Simulation summary

- pyrochlore indium germanate, Mg at the In position, 1 in 8: PBE+D3(BJ) (remark: doubtful: it includes the strain energy of another functional's geometry) substitution energy -0.90 eV
- ScSbSeTe2, Hg at the Sb position in a sheet, 1 in 7: r2SCAN+rVV10 (remark: doubtful: it includes the strain energy of another functional's geometry) substitution energy 0.24 eV
- TiPBr [P3m1], Si substituting for P, 1 in 9: rVV10 substitution energy 2.31 eV
- Hg2AsI [R3m], Cl substituting for I, 1 in 7: PET-MAD-S 1.6 (machine-learned potential) substitution energy -0.24 eV
- carbon (C) [Fmmm, orthorhombic], substitutional B impurity, 1 in 64: rVV10 (remark: doubtful) substitution energy 0.79 eV
- magnesium germanium nitride (MgGeN2) [R-3m, rhombohedral], O at the N position, 1 in 14: DFT-LDA (remark: doubtful: it includes the strain energy of another functional's geometry) substitution energy -1.24 eV
- AlBN2 [P-4m2, tetragonal], In at the Al position, 1 in 8: SevenNet-l3i5 (machine-learned potential) substitution energy 4.94 eV
- H4PF [P63mc, hexagonal], Se at the F position, 1 in 6: DFT-LDA (remark: doubtful: it includes the strain energy of another functional's geometry) substitution energy 5.27 eV